Simulation summary

NaSn2 (C2/m, No. 12) by r2SCAN with spin–orbit coupling → SOC-corrected r2SCAN band gap 0.09 eV
Li5BS4 (Pmmn) by r2SCAN with spin–orbit coupling → SOC-corrected r2SCAN band gap 3.66 eV